First-principles data

* 1T-SnS2, under an applied pressure of 4.5 GPa: GW (G0W0 from PBE) calculated VBM–CBM gap 1.56 eV; vs experimental value: SnS2 (hexagonal, P-3m1) at ambient pressure: band gap = 2.3 eV
* Sr2HfSnO6 (Fm-3m, No. 225): HSE06 calculated VBM–CBM gap 5.43 eV
* Ge3Pb5C5Sn3 (P3m1, No. 156): rev-vdW-DF2 calculated VBM–CBM gap 0.00 eV
* WMo3Te8 (Pmm2, No. 25): HSE06@PBE calculated VBM–CBM gap 1.12 eV